| formula | symmetry | functional | E_form [eV per atom] |
|---|---|---|---|
| RuPS | P2₁/c | r2SCAN+rVV10 | -0.7 |